{"formula": "amidinate ligand transfer to the Ru(0001) surface (AlH(Me-amd)* → AlH* + Me-amd*)", "case": "Me-amd: N,N'-dimethylacetamidinate", "xc": "rev-vdW-DF2", "Al-N bond length in the transition state (breaking bond) [Å]": 2.46, "modulus of the imaginary harmonic frequency of the transition structure on a rigid slab [cm^-1]": 140, "net Bader charge on the adsorbate in the activated complex [e]": 0.59, "ΔZPE‡ (forward) [eV]": -0.03}